Q: What does DFT-PBE give for TlGdSeTe (space group R3m, #160)?
A: The maximum spin magnetic moment on a single atom is 6.902 μ_B.